DFT results

monoclinic CdClI [#11], isolated sheet, 3 layers / rVV10 / EA: 4.29 eV
monoclinic Mo2W3Ta2 [#12] / DFT-PBEsol / average DOS within approximately ±0.4 eV of the Fermi level: 0.538 states/eV per atom